First-principles data

Compound  Space group  Case  Method  Remark  Result
Cd1 Na1 O4 P1  #82  (100) biaxial strain, ε_∥ = +3%, ε_⊥ = 0  GGA-PBEsol  -  E_strain 9.200 meV/atom; direction-averaged in-plane stress σ_ip (positive for tension) 2.984 GPa
Ag1 Lu2 Pd1  #123  -  r²SCAN  without LO-TO splitting  highest Γ-point phonon frequency 127 cm-1
Ba2 La2 S1 Te3  #8  -  r²SCAN  -  atomic volume 35.8 A^3/atom
Hg1 Ni7  #225  -  SCAN  -  density of states within about 0.2 eV of the Fermi energy 1.065 states/eV per atom; spin polarization near the Fermi level -71.47 %; maximum atom-resolved spin moment 0.834 Bohr magnetons
Pt3TeSe5  R3  -  r²SCAN+D3(BJ)  -  lattice parameter a 6.556 Å; c-axis lattice parameter 15.63 Å; density ρ 9.485 g cm⁻³; mean nearest-neighbour (NN) spacing 2.533 Å
Ca2LaTaO6  C2/m  -  HSE  -  calculated smallest valence-to-conduction band gap at the same k-point 5.127 eV
Ba2 Ir2 Zn1  #166  -  r²SCAN+rVV10  -  formation enthalpy -0.23 eV/atom
K2CdO2  I4/mmm  -  PBEsol+D3  without LO-TO splitting  highest Γ-point phonon frequency 633 cm-1